DFT results

AlCl5 (space group Cm, monoclinic) | r2SCAN+rVV10 shifted to the HSE06 gap | principal refractive index at 589 nm (8° from a) 1.61 | b-axis refractive index at 589 nm 1.65 | 589 nm index of refraction with vibration direction nearly normal to (001) 1.87
K6GaAs3 (space group P21/m, monoclinic) | r2SCAN+rVV10 shifted to the HSE06 gap | b-axis refractive index at 589 nm 2.62 | n (λ = 589 nm, E at 37° to c) 3.10 | principal refractive index at 589 nm (48° from a) 3.19
ZnBeTe2 (space group Cm) | r2SCAN+rVV10 shifted to the HSE06 gap | refractive index at 589 nm normal to the bc plane 2.86 | b-axis refractive index at 589 nm 2.86 | refractive index at 589 nm for light polarized along c 2.89
AuInSnS3 (space group Cmcm, orthorhombic) | r2SCAN shifted to the HSE06 gap | n_a(589 nm) 4.06 | b-axis refractive index at 589 nm 4.02 | refractive index at 589 nm for light polarized along c 3.90
Li7AsN4 (space group P42/nmc) | r2SCAN shifted to the HSE06 gap | refractive index perpendicular to the c axis at 589 nm 2.09 | refractive index at 589 nm for light polarized along c 2.06
CaHf4N6 (space group Cmcm, orthorhombic) | r2SCAN shifted to the HSE06 gap | n_a(589 nm) 3.28 | b-axis refractive index at 589 nm 3.22 | refractive index at 589 nm for light polarized along c 2.85
K2CaMgP2 (space group Ibam, orthorhombic) | r2SCAN+rVV10 shifted to the HSE06 gap | n_a(589 nm) 2.67 | b-axis refractive index at 589 nm 2.57 | refractive index at 589 nm for light polarized along c 2.66
MgSnSiO5 (space group C2/c, monoclinic) | r2SCAN shifted to the HSE06 gap | principal refractive index at 589 nm (11° from a) 1.74 | b-axis refractive index at 589 nm 1.75 | n (λ = 589 nm, E at 34° to c) 1.76